First-principles data

ordered W0.2Mo0.8Se2 (Cm), isolated sheet, 1-layer by HSEsol -> computed smallest direct gap 1.922 eV, hole mass (harmonic mean over directions) 0.501 m_e [measured: bulk W0.2Mo0.8Se2 (alloy, P63/mmc): smallest direct gap 1.55 eV (single crystal, 300 K, A exciton transition energy, exciton binding not added, piezoreflectance)]
ZnCaAsH (R-3m) by r²SCAN+SOC -> hole mass (harmonic mean over directions) 0.238 m_e
Ba6Se3S2 (C2) by PET-OMAD-S (machine-learned potential) -> volume 37 Å³ per atom
RuSr2LiO6(100) slab (I4/m), t_film = 10.9 Å by r²SCAN+rVV10 -> net magnetic moment 0.1 μB per atom